Simulation summary

We ran DFT (PBEsol) on Cd2PCl (11-20) (R3m) (6.5 Å film) and found that its IP is 5.5 eV. When the (11-20) surface of InGaSb2 (P3m1) (6.7 Å film) is calculated with DFT (PBE), the IP is 4.7 eV. We ran PBE+rVV10L on the (110) surface of TiSnS4 (Imma) (5.1 Å film) and found that its IP is 6.1 eV. When Ga2AlAs3 (11-20) (P3m1) (8.0 Å film) is calculated with DFT (PBEsol), the IP is 5.1 eV. When the (11-20) surface of In2CTe (R3m) (3.9 Å film) is calculated with DFT (PBEsol), the IP is 5.0 eV. We ran DFT-LDA on a sheet of TiSn2S3Se3 (R3) (1 layer) (remark: doubtful) and found that its IP is 6.2 eV. When CaCrO4 (110) (I41/amd) (5.2 Å film) is calculated with DFT (PBE) (remark: doubtful), the IP is 7.5 eV. We ran hybrid DFT (HSE06) on a two-dimensional crystal of MoW2Se3Te3 (remark: doubtful) and found that its IP is 5.7 eV. We ran DFT (PBE) on rocksalt ScN (001) (11.3 Å film) and found that its IP is 3.5 eV. We ran DFT (PBE) on a two-dimensional crystal of ordered Hf0.5Zr0.5S1.25Se0.75 and found that its IP is 5.8 eV. When AgCuF4 (001) (P21/c) (11.4 Å film) is calculated with DFT-LDA, the IP is 7.5 eV. When a two-dimensional crystal of SnBiSbSe4 is calculated with DFT (PBE) (remark: doubtful), the IP is 5.6 eV.